First-principles data

hybrid DFT (HSE06) predicts that Sr$_{8}$Ca$_{8}$Y$_{7}$Ru$_{8}$O$_{45}$(BO$_{3}$) (No. 1) has an enthalpy of formation of -2.5 eV/atom.
DFT (r2SCAN) gives Ca$_{3}$MoO$_{6}$ (No. 14) an enthalpy of formation of -2.9 eV/atom.
DFT (r2SCAN) predicts that GaTi$_{4}$O$_{3}$ (No. 8) has an enthalpy of formation of -2.0 eV/atom.
r2SCAN+rVV10 predicts that NaTaSe$_{2}$ (No. 160) has an enthalpy of formation of -1.1 eV/atom.